compound  functional  ideal work of separation (W_sep) [J/m²]  closest atomic contact across the interface [Å]  interfacial dipole [eV]
rhombohedral Bi2Se3 (0001) on orthorhombic FeP2 (010)  r²SCAN+rVV10  0.55  2.29  -0.17